PBEsol on HSE06 geometries predicts that a substitutional zinc atom in diamond cubic silicon (Fd$\bar{3}$m, #227) (charge 0, spin 1, about C3v symmetry, nucleus: Si with 4 Si at 2.33 to 2.36 Å, 3.95 Å from the atom with the most spin, mean of 3 alike) (remark: the ground state is unsure; sensitive to the k-mesh) has a net spin within the atom's Voronoi cell of 0.013 electrons.
r2SCAN on HSE06 geometries predicts that an oxygen divacancy in ferroelectric orthorhombic hafnium oxide (charge -1, spin 1/2, on the O site with 4 Hf at a mean 2.18 Å and the O site with 4 Hf at a mean 2.18 Å, about C1 symmetry, nucleus: Hf with 5 O at 2.04 to 2.26 Å, 3.26 Å from the atom with the most spin) (remark: this charge is never the stable one; the electron may be partly the host's own) has a net spin within the atom's Voronoi cell of 0.099 electrons.
DD-PBE0 on HSE06 geometries gives a phosphorus-on-silicon substitution complexed with a gallium-on-silicon substitution in alpha-quartz silica (P3$_2$21, #154) (charge -1, spin 1/2, about C1 symmetry, nucleus: Si with 4 O at 1.61 to 1.62 Å, 3.03 Å from the atom with the most spin) (remark: this charge is never the stable one) a net spin within the atom's Voronoi cell of 0.003 electrons.
PBEsol on HSE06 geometries predicts that a carbon interstitial in zinc-blende Si$_{0.5}$Ge$_{0.5}$ (an ordered alloy, charge +1, spin 1/2, about C2v symmetry, nucleus: Si with 4 Ge at 2.38 to 2.40 Å, 6.94 Å from the atom with the most spin, mean of 4 alike) (remark: sensitive to the k-mesh) has a net spin within the atom's Voronoi cell of 0.002 electrons.
r2SCAN on HSE06 geometries predicts that a boron-on-carbon substitution in 4H-silicon carbide (4H polytype, charge +1, spin 1, on the quasi-cubic site of C, about Cs symmetry, nucleus: Si with 4 C at 1.88 to 1.90 Å, 4.77 Å from the atom with the most spin, mean of 2 alike) (remark: the ground state is unsure) has a net spin within the atom's Voronoi cell of 0.011 electrons.
r2SCAN on HSE06 geometries predicts that a tantalum interstitial in beta-silicon nitride (charge 0, spin 1/2, about S6 symmetry, nucleus: Si with 4 N at 1.73 to 1.74 Å, 5.36 Å from the atom with the most spin, mean of 6 alike) has a net spin within the atom's Voronoi cell of 0.000 electrons.
r2SCAN on HSE06 geometries predicts that an oxygen divacancy in tetragonal hafnium silicate (HfSiO$_4$) (I4$_1$/amd, #141) (charge -3, spin 1/2, about C1 symmetry, nucleus: Si with 4 O at 1.59 to 1.64 Å, 3.21 Å from the atom with the most spin) has a net spin within the atom's Voronoi cell of 0.006 electrons.
DD-PBE0 on HSE06 geometries gives Se on O's site in InGaZnO4 (P2/m) (Ga and Zn ordered in rows, charge +3, spin 1/2, on the O site with 1 Ga and 3 In at a mean 2.15 Å, about C1 symmetry, nucleus: Se with 1 O at 1.84 Å, 2 In at 2.50 to 2.89 Å and 1 Ga at 2.63 Å, part of the defect and with the most spin) (remark: this charge is never the stable one) a net spin within the atom's Voronoi cell of 0.461 electrons.